compound; symmetry; system; method; remark; relative energy vs. the P3m1 ordering with 20% heteroatomic pairs [meV atom⁻¹]
trigonal MoTaSi2C4; #156; ordering with P3m1 symmetry, 10% of pairs unlike; N12-SX; doubtful: it includes the strain energy of another functional's geometry; 9.852